DFT results

| Crystal | Space group | Theory | Result | measured |
|---|---|---|---|---|
| RbFe3Ni2As2 | R-3m | r²SCAN | theoretical density 6.24 g cm⁻³; E_coh per atom 4.01 eV/atom; D(EF) 0.54 per eV per atom | - |
| gallium bromide (GaBr) | Cmcm, #63 | r2SCAN+rVV10 | theoretical density 4.70 g cm⁻³; ΔE vs. competing phases 109 meV per atom; E_coh per atom 2.78 eV/atom | - |
| protactinium oxide (Pa₂O₅) | Ima2, #46 | r2SCAN+rVV10 | theoretical density 10.55 g cm⁻³; E_coh per atom 7.86 eV/atom | Pa2O5 (cubic fluorite-related, Fm-3m): density = 11.14 g/cm³ |
| simple cubic As | - | GGA-PBE | theoretical density 6.11 g cm⁻³; ΔE vs. competing phases 118 meV per atom; E_coh per atom 2.85 eV/atom; D(EF) 0.44 per eV per atom | As (R-3m): cohesive energy = 2.957 eV per atom (0 K); As (trigonal, R-3m): density = 5.7 g/cm³ (native mineral) |
| protactinium nickel sulfide (Pa₃Ni₂S₂) | R3̄m, #166 | r²SCAN | theoretical density 10.65 g cm⁻³; ΔE vs. competing phases 89 meV per atom; E_coh per atom 5.97 eV/atom; D(EF) 1.57 per eV per atom | - |
| KH3 | Cmcm | GGA-PBE | theoretical density 1.19 g cm⁻³; ΔE vs. competing phases 22 meV per atom; E_coh per atom 2.00 eV/atom | - |
| titanium tin nitride (Ti₃SnN) | Pm3̄m, #221 | GGA-PBE | theoretical density 6.15 g cm⁻³; ΔE vs. competing phases 60 meV per atom; E_coh per atom 5.73 eV/atom; D(EF) 1.38 per eV per atom | - |
| lead copper oxide (PbCuO₂) | P4/nmm, #129 | r2SCAN+rVV10 | theoretical density 8.98 g cm⁻³; ΔE vs. competing phases 142 meV per atom; E_coh per atom 4.12 eV/atom | - |
| uranium iron boride (UFe₂B₆) | Immm, #71 | r²SCAN | theoretical density 8.65 g cm⁻³; ΔE vs. competing phases -17 meV per atom; E_coh per atom 6.22 eV/atom; D(EF) 0.53 per eV per atom | - |
| gadolinium iridium tin boride (Gd₂Ir₅SnB₂) | P4/mbm, #127 | r²SCAN | theoretical density 15.45 g cm⁻³; ΔE vs. competing phases 42 meV per atom; E_coh per atom 6.63 eV/atom; D(EF) 0.21 per eV per atom | - |
| Hf-Ti-Ga compound Hf₄TiGa₃ | I4/mcm, #140 | GGA-PBE | theoretical density 10.69 g cm⁻³; ΔE vs. competing phases 30 meV per atom; E_coh per atom 5.28 eV/atom; D(EF) 1.08 per eV per atom | - |
| K3Ni2F7 | I4/mmm | r2SCAN+U | theoretical density 3.60 g cm⁻³; ΔE vs. competing phases 0 meV per atom | - |
| copper nickel fluoride (CuNiF₆) | P1̄, #2 | r2SCAN+U | theoretical density 4.55 g cm⁻³; ΔE vs. competing phases 27 meV per atom | - |
| tantalum rhenium palladium selenide (Ta₁₂Re₄PdSe₂) | I4/mmm, #139 | r²SCAN | theoretical density 15.86 g cm⁻³; ΔE vs. competing phases 86 meV per atom; E_coh per atom 7.47 eV/atom; D(EF) 0.59 per eV per atom | - |
| FeVO₄-II | - | r²SCAN | theoretical density 3.99 g cm⁻³; ΔE vs. competing phases 12 meV per atom; E_coh per atom 5.60 eV/atom | FeVO4 (P-1): density = 3.6 g/cm³ |
| La5CSb3 | P63/mcm | r²SCAN | theoretical density 6.66 g cm⁻³; ΔE vs. competing phases -15 meV per atom; E_coh per atom 5.00 eV/atom; D(EF) 0.61 per eV per atom | - |
| barium copper zinc arsenide (BaCuZnAs₂) | P4/nmm, #129 | r²SCAN | theoretical density 6.27 g cm⁻³; ΔE vs. competing phases 24 meV per atom; E_coh per atom 3.34 eV/atom; D(EF) 0.28 per eV per atom | - |
| strontium manganese palladium oxide (SrMn₆PdO₁₂) | Immm, #71 | r²SCAN | theoretical density 5.54 g cm⁻³; ΔE vs. competing phases 138 meV per atom; E_coh per atom 4.93 eV/atom; D(EF) 0.13 per eV per atom | - |
| Ra-Pt compound RaPt | Fm3̄m, #225 | r²SCAN | theoretical density 10.00 g cm⁻³; ΔE vs. competing phases 127 meV per atom; E_coh per atom 4.21 eV/atom; D(EF) 0.00 per eV per atom | - |
| Na2SiBr6 | Fm-3m | optB86b-vdW | theoretical density 3.65 g cm⁻³ | - |
| Y-Co-Ga compound YCoGa₂ | Cmcm, #63 | r²SCAN | theoretical density 6.92 g cm⁻³; ΔE vs. competing phases 75 meV per atom; E_coh per atom 4.14 eV/atom; D(EF) 0.61 per eV per atom | - |
| HgMoF3 | Pm-3m | GGA-PBE | theoretical density 7.59 g cm⁻³; ΔE vs. competing phases 285 meV per atom; E_coh per atom 3.50 eV/atom | - |
| zinc beryllium sulfide (ZnBeS₂) | Pna2₁, #33 | GGA-PBE | theoretical density 3.36 g cm⁻³; ΔE vs. competing phases 16 meV per atom; E_coh per atom 3.67 eV/atom | - |
| Gd-Pd-Tl compound Gd₂Pd₁₁Tl₃ | Pmmm, #47 | r²SCAN | theoretical density 12.45 g cm⁻³; ΔE vs. competing phases 75 meV per atom; E_coh per atom 4.20 eV/atom; D(EF) 0.21 per eV per atom | - |
| As3 B6 S1 | P3̄m1, #164 | r2SCAN+rVV10 | theoretical density 3.63 g cm⁻³; E_coh per atom 5.14 eV/atom | - |
| barium bismuth antimonide (BaBiSb) | P2₁/m, #11 | r²SCAN | theoretical density 6.93 g cm⁻³; ΔE vs. competing phases 13 meV per atom; E_coh per atom 3.13 eV/atom; D(EF) 0.15 per eV per atom | - |
| Co1 Fe1 H1 O4 | C2/m, #12 | r2SCAN+rVV10 | theoretical density 5.33 g cm⁻³; E_coh per atom 4.66 eV/atom; D(EF) 0.18 per eV per atom | - |
| potassium manganese osmium hydride (K₃Mn₂OsH₉) | R3̄m, #166 | r2SCAN+rVV10 | theoretical density 3.58 g cm⁻³; ΔE vs. competing phases 23 meV per atom; E_coh per atom 2.88 eV/atom | - |
| CsSrBr3 | Pnma | GGA-PBE | theoretical density 3.71 g cm⁻³; ΔE vs. competing phases 7 meV per atom; E_coh per atom 3.33 eV/atom | - |
| Zr₂InC MAX phase | - | r²SCAN | theoretical density 6.98 g cm⁻³; ΔE vs. competing phases -36 meV per atom; E_coh per atom 6.18 eV/atom; D(EF) 0.26 per eV per atom | density = 7.1 g/cm³ |
| CrO3 | R3 | r2SCAN+rVV10 | theoretical density 2.76 g cm⁻³; ΔE vs. competing phases 179 meV per atom; E_coh per atom 4.59 eV/atom | CrO3 (Ama2): density = 2.8 g/cm³; CrO3 (rhombic, Ama2): cohesive energy = 4.4911 eV per atom (0 K) |
| AcCmO₃ | P3m1, #156 | r²SCAN | theoretical density 10.39 g cm⁻³; ΔE vs. competing phases 23 meV per atom; E_coh per atom 6.69 eV/atom | - |